Task: estimate the r²SCAN result for Cu2HgSiSSe3 (No. 8) (remark: without LO-TO splitting).
Answer: ω_max(Γ) 463 cm^-1

Task: estimate the PET-OMAD-S (machine-learned potential) result for ZnGaAlSe3Te (No. 1).
Answer: bulk modulus B 38 GPa

Task: estimate the r²SCAN result for WRu2Cu (No. 40).
Answer: ρ(300 K) 33.3 micro-ohm cm

Task: estimate the GGA-PBEsol result for Na2HgCl4 (No. 65).
Answer: mean atomic volume 25.2 Å^3/atom

Q: What does TM give for CuNb2Sb3 (P-4m2) (-1.5% uniaxial strain along [001])?
A: The mean atomic volume is 19.1 Å^3/atom.

Task: estimate the rVV10 result for In3GaSe2S2 (No. 160) (under biaxial strain of +2% in the (0001) plane) (remark: doubtful: the gap is so narrow that the bands may be crossed or inverted).
Answer: calculated lowest direct bandgap 0.208 eV

Task: estimate the GGA-PBEsol result for Ta4TiCN4 (No. 156).
Answer: magnetic moment 0.06 Bohr magnetons per atom

Q: What does GGA-PBEsol give for Sc2AuCuGe2 (No. 156) (remark: doubtful)?
A: The ħω_p,c is 1.055 eV and the ρλ figure of merit for c-axis transport is 130.1 10⁻¹⁶ Ω m².

Task: estimate the r²SCAN result for Sr6Te2S3Se (C2).
Answer: static dielectric constant 12.0

Task: estimate the MS-PBEl result for AuSnSb (Pmn21) (on the lattice of NiSnSb).
Answer: calculated band gap E_g 0.00 eV

Q: What does rVV10 give for HfCo2Ag (No. 123)?
A: The mean atomic volume is 14.7 Å^3/atom.

Q: What does r²SCAN give for Sc2MgSi2 (No. 127) (same cell size and shape as Sc2AlSi2)?
A: The calculated band gap E_g is 0.00 eV.

Task: estimate the r²SCAN result for Sr3Al2As4 (No. 15) (under biaxial strain of +1.5% in the (100) plane).
Answer: frequency of the lowest Γ-point optical mode (negative values denote imaginary frequencies) 54.46 cm^-1, mean electronic dielectric constant ε_∞ 7.970 and long-wavelength index of refraction (isotropic average) 2.823

Q: What does SevenNet-l3i5 (machine-learned potential) give for Sr2TiGaN (No. 123)?
A: The frequency of the lowest Γ-point optical mode (negative values denote imaginary frequencies) is -119.9 cm^-1.

Q: What does SG4 give for CaAu4Ag2 (No. 139)?
A: The ΔE_f is -0.30 eV atom⁻¹.

Task: estimate the r²SCAN result for HfTi3C2 (Pm).
Answer: ρ(300 K) 38.2 micro-ohm cm

Q: What does PET-MAD-S 1.6+D3(BJ) (machine-learned potential) give for B2ClBr5 (Pm) (at 4 GPa)?
A: The frequency of the lowest Γ-point optical mode (negative values denote imaginary frequencies) is 52.38 cm^-1.

Task: estimate the DFT-LDA result for YGa4ScN6 (P3m1) (on the lattice of YGa4AlN6).
Answer: calculated lowest direct bandgap 2.203 eV

Task: estimate the r²SCAN result for Ga3AlAs4 (No. 8) (same cell size and shape as Ga3AlP4).
Answer: calculated lowest direct bandgap 0.753 eV
When Ga0.75Al0.25As (alloy, F-43m) is measured, the band gap is 1.81 eV (film, 300 K, direct, reflectivity).

Q: What does PET-OMAD-S (machine-learned potential) give for SrAu2As2 (No. 139)?
A: The mean atomic volume is 21.6 Å^3/atom.

Q: What does GGA-PBEsol give for ScAsO3 (No. 160)?
A: The ΔE_f is -2.43 eV atom⁻¹.

Task: estimate the r²SCAN+D3(BJ)-ATM result for Tl6Si5 (No. 167).
Answer: calculated band gap E_g 0.00 eV

Task: estimate the r²SCANh result for ZnCd2HgS4 (No. 111).
Answer: calculated lowest direct bandgap 1.762 eV

Task: estimate the HSE result for VPd (No. 123).
Answer: C13 145.7 GPa, C33 361.8 GPa, C44 118.7 GPa, Poisson's ratio from the Hill-averaged bulk and shear moduli 0.302, longitudinal sound speed in the polycrystalline material 6.098 km/s and shear sound speed (polycrystalline) 3.249 km/s